Calculated properties

At the r²SCAN+rVV10 level, Ga2 In1 Mg2 Ru1 in C2/m (remark: doubtful: the cell and its end members may not have kept one structure) shows an energy of mixing from Mg2RuGa3 and Mg2RuIn3 in the R-3m structure of 23.57 meV/atom.